{"formula": "aqueous [Au(SO3)2]³⁻", "case": "linear, singlet, ligand bound by 2 S; ligand, in any protonation state: sulfite", "xc": "B3LYP-D4/C-PCM with no outer waters", "bond length from Au to the ligand's S [Å]": 2.343}